Calculated properties

optB88-vdW on rev-vdW-DF2 geometries predicts that an ordered monolayer of the phosphonic acid C18H39O3P (R-PO(OH)2 → RPO3* + H2, R = octadecyl) on clean molybdenum (110) surface (remark: not checked against measurements; a small difference, which magnifies errors) has a ΔE per added molecule (3.58 → 4.09 molecules/nm², ΔE < 0 favorable) of -5.0 eV and a ΔE per added molecule (4.09 → 4.77 molecules/nm², ΔE < 0 favorable) of -5.1 eV. r²SCAN+rVV10 predicts that an inhibitor layer of diethyl sulfide (bound by Et2S → C4H9S* + ½ H2) on pristine Cu(111) (in-plane cell area 1.48 nm²) (remark: this method missed its lab check on layers' densities and losses) has a ΔE_rxn per added molecule, 0 → 0.7 nm⁻² of -0.41 eV, a ΔE_rxn per added molecule, 0.7 → 1.3 nm⁻² of -0.24 eV and a ΔE_rxn per added molecule, 1.3 → 2 nm⁻² of -0.25 eV. r²SCAN+rVV10 on rev-vdW-DF2 geometries gives an ordered monolayer of the silanetriol C11H27NO3Si (O-H* + R-Si(OH)3 → O-Si(OH)2R* + H2O, R = 11-aminoundecyl) on α-cristobalite SiO2(101) with 4.9 single silanols per nm² (remark: not checked against measurements; the silanes aren't cross-linked; a small difference, which magnifies errors) a ΔE per added molecule (2.45 → 4.90 molecules/nm², ΔE < 0 favorable) of -1.6 eV. BEEF-vdW on rev-vdW-DF2 geometries gives an ordered monolayer of the phosphonic acid C10H6F17O3P (R-PO(OH)2 → RPO3H* + H*, R = 1H,1H,2H,2H-perfluorodecyl, H* on a surface anion) on bare monoclinic HfO2(-111) (remark: not checked against measurements; a small difference, which magnifies errors; at one density or more, protons moved, so the layer isn't quite the equation's product) a ΔE per added molecule (2.29 → 3.44 molecules/nm², ΔE < 0 favorable) of -2.3 eV. ωB97M-V//r²SCAN+rVV10 predicts that an inhibitor layer of butylphosphonic acid (bound by BuPO3H2 + OH* → PC4H10O3* + H2O) on amorphous Al2O3 with 7.2 OH per nm² (1.11 nm² cell) (remark: r2SCAN+rVV10 missed its lab check on layers' densities and losses; one patch of a glass that a learned potential made; the slab has a lower form) has a ΔE_rxn per added molecule, 0 → 0.9 nm⁻² of -1.86 eV, a ΔE_rxn per added molecule, 0.9 → 1.8 nm⁻² of -1.54 eV, a ΔE_rxn per added molecule, 1.8 → 2.7 nm⁻² of -1.39 eV, a ΔE_rxn per added molecule, 2.7 → 3.6 nm⁻² of -0.87 eV, a ΔE_rxn per added molecule, 3.6 → 4.5 nm⁻² of -0.75 eV and a ΔE_rxn per added molecule, 4.5 → 5.4 nm⁻² of -1.50 eV.